{"compound": "interstitial O in a-InGaZnO4 at a reduced density of 4.75 g/cm³", "system": "EF = E_CBM, μ_O = ½E(O2), peroxide site, bond lengths at q = 0: O(1)–Zn 1.92 Å, O(1)–In 2.20 Å, O(2)–In 2.14 and 2.31 Å", "method": "HSE06", "remark": "a learned potential made the glass; not checked against measurements, and a related check on crystals missed; one site in one model", "E_form, charge state -2 [eV]": -0.78}
{"compound": "bare TiN(100)", "system": "Cl atom (bonded to Ti of the surface) of the adsorbed product of the step MoO2Cl2 → MoO2Cl* + Cl*, coverage 0.86 per nm²", "method": "r²SCAN+rVV10", "remark": "the product may have lower forms", "Cl–Ti bond length to the surface [Å]": 2.32, "Δz above the uppermost heavy atom of the adsorbate-free surface [Å]": 2.4}
{"compound": "(Y, F) co-doped rutile TiO2 with 2 Y replacing Ti and 2 F replacing O in 8 formula units", "system": "lowest-energy configuration found, zero stress, space group P1", "method": "PBEsol", "remark": "not checked against measurements; the rutile cell is partly reconstructed", "minimum Γ-point optical phonon wavenumber (24-atom cell, without LO/TO splitting) [1/cm]": 110, "ω_max(Γ) (optical modes, 24-atom cell, no LO-TO splitting) [1/cm]": 813}
{"compound": "gaseous MgCl(SH)⁻", "system": "doublet, anion of: chloro(sulfanyl)magnesium", "method": "ωB97X-D3(BJ)", "Mg–Cl separation [Å]": 2.310, "Mg–S separation [Å]": 2.389, "Cl–Mg–S angle [°]": 114}
{"compound": "gas-phase dissociation Sn(OEt) → Sn + OEt", "method": "B2GP-PLYP-D3(BJ)//ωB97X-D3(BJ)", "remark": "not checked against measurements; an atom's spin-orbit lowering may be too small; a structure keeps a stray imaginary mode", "BDE at 0 K [eV]": 3.21}
{"compound": "an isolated pair of neutral K and Cd atoms", "system": "lowest electronic state found, relative to the separate atoms", "method": "scalar-relativistic Hartree-Fock", "remark": "not checked against measurements", "potential energy of interaction with the atoms 0.6 Å apart [eV]": 959.8, "potential energy of interaction with the atoms 0.7 Å apart [eV]": 563.2, "potential energy of interaction with the atoms 0.8 Å apart [eV]": 338.4, "potential energy of interaction with the atoms 0.9 Å apart [eV]": 213.5, "potential energy of interaction with the atoms 1 Å apart [eV]": 141.0, "potential energy of interaction with the atoms 1.1 Å apart [eV]": 96.18}
{"compound": "the gas-phase dissociation ZnMePh⁻ → ZnMe⁻ + Ph", "method": "ωB97M-V//ωB97X-D3(BJ)", "remark": "not checked against measurements; the ion is at best metastable", "energy of dissociation at 0 K [eV]": 2.44}
{"compound": "hydroxylated m-HfO2(-111) slab with 2.3 singly coordinated and 2.3 bridge-bonded OH groups per nm² of surface", "system": "O atom (in C7H12HfNO; bonded to H and Hf, and to Hf of the surface) of the adsorbed product of the step O-Hf(C5H5)(NMe2)2* + H2O → O-Hf(C5H5)(NMe2)(OH)* + HNMe2 (earlier: HfCp(NMe2)3 binds at O-H and loses NMe2 as HNMe2), θ = 0.76 nm⁻²", "method": "r²SCAN ΔSCF on r²SCAN+rVV10 geometries", "remark": "its lab check passed, but had no case like this; the product may have lower forms", "O 1s binding energy (referenced to the vacuum level of the adsorbate-free surface, calibrated to one measured line) [eV]": 537.31, "O 1s BE shift from the substrate signal [eV]": 2.11, "O 1s initial-state shift vs. the substrate line [eV]": 1.06, "final-state relaxation term in BE(O 1s) − BE(substrate O 1s) [eV]": 1.05}
{"compound": "HfAu3", "space_group": "Pmmn", "system": "r2SCAN structure, axes a < c < b", "method": "PBEsol", "specific Sharvin conductance, (111) plane [×10¹⁵ S/m²]": 0.509}
{"compound": "amorphous In-Ga mixed oxide with a molar In-to-Ga ratio of 2:1", "system": "O atom (neighbours In at 2.12 Å (which has 6 O), In at 2.16 Å (5 O), In at 2.20 Å (7 O), In at 2.27 Å (6 O)), defect-free, melt-quenched sample 2", "method": "LAK ΔSCF on r²SCAN geometries", "remark": "not checked against measurements; a learned potential made the glass", "O 1s core-level binding energy shift relative to the O average in the defect-free film [eV]": -0.72}
{"compound": "near-interface V_N in a pseudomorphic Al0.25Ga0.75N/GaN(0001) heterostructure", "system": "1.6 Å deep in GaN, interface 1, Ga-face (0001) GaN/Al0.25Ga0.75N", "method": "HISS", "remark": "one site in one model; the same calculation in HSE06 missed its lab check", "Fermi level position above the GaN VBM where the stable charge state changes between +3 and +1 [eV]": 0.89, "Fermi level position above the GaN VBM where the stable charge state changes between +1 and 0 [eV]": 3.60, "Fermi level position above the GaN VBM where the stable charge state changes between 0 and -1 [eV]": 3.66}
{"compound": "(0001)-oriented Ru surface carrying 25% of a monolayer of O in hcp hollows with 2×2 ordering", "system": "reaction SiH3(NiPr2) → SiH3* + NiPr2* (dissociative adsorption), periodic surface cell, 1.01 nm²", "method": "r²SCAN+rVV10", "Bader charge on the reacting Si atom in the transition state [e]": 2.48, "Bader charge on the reacting N atom in the transition state [e]": -1.01}
{"compound": "monolayer of GeS isostructural with SnS", "system": "in a form with no polar shift, on the polar form's lattice", "method": "r²SCAN+rVV10", "remark": "not checked against measurements", "energy measured from that of the polar phase [meV per 4-atom cell]": 871.50}
{"compound": "clean (110)-oriented molybdenum surface", "system": "one impact of a neutral 15 eV Ar atom, launched straight down at a 0 K slab, toward a spot 0.1 Å from the middle of the widest space between top atoms, on a line 1.56 Å from one top Mo and 1.72 Å from a second, depths counted down from the highest host atom, negative values lying above it", "method": "r²SCAN molecular dynamics", "remark": "one trajectory, not a mean", "instantaneous projectile kinetic energy (t = 49.9 fs) [eV]": 0.25, "instantaneous projectile kinetic energy (t = 77.5 fs) [eV]": 2.21, "instantaneous projectile kinetic energy (t = 96.1 fs) [eV]": 2.92, "instantaneous projectile kinetic energy (t = 113.1 fs) [eV]": 3.12, "instantaneous projectile kinetic energy (t = 129.8 fs) [eV]": 3.16, "instantaneous projectile kinetic energy (t = 146.4 fs) [eV]": 3.16}
{"compound": "clean MgO(100) with adsorbed PH3", "system": "molecularly adsorbed at 0.71 per nm²", "method": "HSE06-D3//r²SCAN+rVV10", "remark": "not checked against measurements", "ΔE_ads (negative means binding) [eV]": -0.48}
{"compound": "one Ir atom on free-standing graphene with a divacancy whose 4 rim atoms each carry one H", "system": "where it lands", "method": "r²SCAN+rVV10", "remark": "this method missed its lab check", "absolute out-of-plane displacement from the sheet mid-plane [Å]": 0.68}